Computed values

| Compound | Space group | Case | Method | Result | expt. |
|---|---|---|---|---|---|
| CuMo$_{2}$Nb | Ama2, No. 40 | - | PET-OMAD-S (machine-learned potential) | wavenumber of the lowest-lying optical phonon at the Brillouin zone centre (negative if imaginary) 75.65 cm^-1 | - |
| NaAgHgGeSSe3 | P1 | - | r2SCAN | wavenumber of the lowest-lying optical phonon at the Brillouin zone centre (negative if imaginary) 24.54 cm^-1 | - |
| NiCsH | Cmcm, No. 63 | - | r2SCAN | wavenumber of the lowest-lying optical phonon at the Brillouin zone centre (negative if imaginary) 39.37 cm^-1 | - |
| ordered Rb$_{2}$S$_{0.5}$Se$_{0.5}$ | P4/mmm, No. 123 | - | PBEsol | wavenumber of the lowest-lying optical phonon at the Brillouin zone centre (negative if imaginary) 48.10 cm^-1; mean clamped-ion dielectric constant 3.342; static refractive index n(0) averaged over directions 1.828 | - |
| Sc$_{2}$La$_{2}$Si$_{2}$N | I4/mmm, No. 139 | - | HSE06 | wavenumber of the lowest-lying optical phonon at the Brillouin zone centre (negative if imaginary) 97.76 cm^-1 | - |
| Mo$_{2}$NbSi$_{6}$ | C222, No. 21 | (001) in-plane biaxial strain of +1% | SevenNet-0 (machine-learned potential) | wavenumber of the lowest-lying optical phonon at the Brillouin zone centre (negative if imaginary) 90.26 cm^-1 | - |
| AlAuS$_{2}$ | Ibam, No. 72 | - | r2SCAN+D3(BJ) | wavenumber of the lowest-lying optical phonon at the Brillouin zone centre (negative if imaginary) 52.63 cm^-1; average lattice thermal conductivity at room temperature 8.913 W/m·K; κ$_{l}$,avg (300 K, no isotope scattering) 8.982 W/m·K | - |
| chalcopyrite InAgTe$_{2}$ | - | - | r2SCAN | wavenumber of the lowest-lying optical phonon at the Brillouin zone centre (negative if imaginary) 29.05 cm^-1; average lattice thermal conductivity at room temperature 2.270 W/m·K; in-plane (⊥ c) lattice thermal conductivity at room temperature 2.222 W/m·K; lattice thermal conductivity in the c direction at room temperature 2.367 W/m·K; κ$_{l}$,avg (300 K, no isotope scattering) 2.276 W/m·K | thermal conductivity = 1.55 W/(m K) (chalcopyrite), thermal conductivity = 0.015 W/(cm K) (chalcopyrite) |
| SnCuHf | P6$_{3}$mc, No. 186 | uniaxial strain ε = -1% along [1-100] | MACE-MPA-0 (machine-learned potential) | wavenumber of the lowest-lying optical phonon at the Brillouin zone centre (negative if imaginary) 98.39 cm^-1 | - |
| In2SrF4 | I4/mmm | - | r2SCAN+rVV10 | wavenumber of the lowest-lying optical phonon at the Brillouin zone centre (negative if imaginary) 57.52 cm^-1 | - |
| Hg4S3Se | I4/mmm | - | PBEsol | wavenumber of the lowest-lying optical phonon at the Brillouin zone centre (negative if imaginary) 41.90 cm^-1 | - |
| Cu$_{3}$PdHg$_{2}$ | P-3m1, No. 164 | - | HSE06 | wavenumber of the lowest-lying optical phonon at the Brillouin zone centre (negative if imaginary) 54.85 cm^-1 | - |
| CoKTe$_{2}$ | R3m, No. 160 | - | LDA | wavenumber of the lowest-lying optical phonon at the Brillouin zone centre (negative if imaginary) 92.78 cm^-1 | - |
| WRuO$_{5}$ | Amm2, No. 38 | - | PBEsol | wavenumber of the lowest-lying optical phonon at the Brillouin zone centre (negative if imaginary) 65.33 cm^-1 | - |
| SrI$_{2}$ | R-3m, No. 166 | - | BEEF-vdW | wavenumber of the lowest-lying optical phonon at the Brillouin zone centre (negative if imaginary) 63.17 cm^-1 | - |
| SnNiSb | R-3m, No. 166 | - | PET-OMat-S (machine-learned potential) | wavenumber of the lowest-lying optical phonon at the Brillouin zone centre (negative if imaginary) 63.15 cm^-1 | - |
| YHBr$_{2}$ | P6$_{3}$/mmc, No. 194 | - | HSE06+D3 | wavenumber of the lowest-lying optical phonon at the Brillouin zone centre (negative if imaginary) 14.28 cm^-1 | - |
| Hf2WAl3 | R-3m | +1.5% uniaxial strain along [0001] | r2SCAN | wavenumber of the lowest-lying optical phonon at the Brillouin zone centre (negative if imaginary) 106.0 cm^-1 | - |
| ordered HgSe$_{0.75}$Te$_{0.25}$ | Pmm2, No. 25 | - | r2SCAN | wavenumber of the lowest-lying optical phonon at the Brillouin zone centre (negative if imaginary) 12.76 cm^-1 | - |
| Sc2InYN4 | P2/m | - | PBEsol | wavenumber of the lowest-lying optical phonon at the Brillouin zone centre (negative if imaginary) 114.6 cm^-1 | - |
| Sc2AlN3 | C2/m | on the lattice of Sc2GaN3 | r2SCAN | wavenumber of the lowest-lying optical phonon at the Brillouin zone centre (negative if imaginary) -83.50 cm^-1 | - |
| ScCdSe$_{2}$ | R-3m, No. 166 | - | PET-OMat-S (machine-learned potential) | wavenumber of the lowest-lying optical phonon at the Brillouin zone centre (negative if imaginary) 53.96 cm^-1 | - |
| monoclinic SiAs | - | - | PET-OMat-S+D3(BJ) (machine-learned potential) | wavenumber of the lowest-lying optical phonon at the Brillouin zone centre (negative if imaginary) 61.61 cm^-1 | - |
| MoZnAl2 | I-4m2 | - | PBEsol | wavenumber of the lowest-lying optical phonon at the Brillouin zone centre (negative if imaginary) 151.7 cm^-1 | - |
| ordered ZnGa$_{0.5}$Al$_{0.5}$ | C2/m, No. 12 | - | HSE03 | wavenumber of the lowest-lying optical phonon at the Brillouin zone centre (negative if imaginary) 65.62 cm^-1 | - |
| ZnCaO$_{2}$ | P-4m2, No. 115 | - | PET-MAD-S 1.6 (machine-learned potential) | wavenumber of the lowest-lying optical phonon at the Brillouin zone centre (negative if imaginary) 192.0 cm^-1 | - |
| Bi$_{2}$Sr$_{2}$Ba | P-3m1, No. 164 | at the lattice parameters of BaSr$_{2}$Sb$_{2}$ | r2SCAN | wavenumber of the lowest-lying optical phonon at the Brillouin zone centre (negative if imaginary) 52.94 cm^-1 | - |
| SnAlAgSc | Pmmm, No. 47 | - | HSE06 | wavenumber of the lowest-lying optical phonon at the Brillouin zone centre (negative if imaginary) 64.69 cm^-1 | - |
| MgB$_{2}$GeO$_{6}$ | R-3, No. 148 | - | PBEsol | wavenumber of the lowest-lying optical phonon at the Brillouin zone centre (negative if imaginary) 258.1 cm^-1; mean clamped-ion dielectric constant 3.406; static refractive index n(0) averaged over directions 1.846; birefringence (n$_{e}$ − n$_{o}$) -0.146 | - |
| SeO$_{3}$ | Pnna, No. 52 | - | PBEsol | wavenumber of the lowest-lying optical phonon at the Brillouin zone centre (negative if imaginary) 73.81 cm^-1 | - |
| GaAl5N6 | P3m1 | -2% uniaxial strain along [0001] | r2SCAN | wavenumber of the lowest-lying optical phonon at the Brillouin zone centre (negative if imaginary) 95.31 cm^-1; average lattice thermal conductivity at room temperature 147.1 W/m·K; in-plane (⊥ c) lattice thermal conductivity at room temperature 187.4 W/m·K; κ$_{l}$,avg (300 K, no isotope scattering) 152.3 W/m·K | - |
| hcp Ag | P63/mmc | -2% biaxial strain in the (11-20) plane | r2SCAN | wavenumber of the lowest-lying optical phonon at the Brillouin zone centre (negative if imaginary) 65.27 cm^-1 | - |